First-principles data

Formula; Symmetry; Functional; Result
Hf-Pd-In compound Hf₃Pd₄In₂; P3̄m1, #164; r2SCAN; "width of hyperbolic range 0.00 eV; mean interband ε2 from 800 to 2500 nm 47"
Mn₂V₃O₈ (manganese vanadium oxide); C2/m, #12; r2SCAN+U shifted to the HSE06 gap; "refractive index at 589 nm (at 14° from a) 2.28; refractive index at 589 nm (nearly perpendicular to the ac plane) 2.41; refractive index at 589 nm (nearly perpendicular to the ab plane) 2.84"
Zr-Rh-Ga compound ZrRhGa; P6₃/mmc, #194; r2SCAN; "field gradient Vzz (Zr) 5.43 ×10²¹ V/m²; field gradient's asymmetry (Zr) 0.00; quadrupole coupling size (Zr) 23.1 MHz; highest NQR line (Zr) 6.93 MHz; field gradient Vzz (Rh) 12.2 ×10²¹ V/m²; field gradient's asymmetry (Rh) 0.00"
TlFeHfS₃ (thallium iron hafnium sulfide); Cmcm, #63; r2SCAN; net magnetic moment 0.0 μB per atom
TlCuScBr₆ (thallium copper scandium bromide); C2, #5; r2SCAN+rVV10; sizes of spin moments (with spin-orbit coupling, Cu) 0.48 μB
Y-Zn compound Y₆Zn₂₃; Fm3̄m, #225; r2SCAN; formation energy -0.4 eV per atom
AcIO₅; C2/c, #15; r2SCAN; mean electron effective mass 0.57 electron masses
La₂MgGe₂ (lanthanum magnesium germanide); P4/mbm, #127; r2SCAN; "nearest neighbours (Ge–Ge) 2.55 Å; nearest neighbours (Mg–Ge) 3.04 Å; nearest neighbours (La–Ge) 3.14 Å"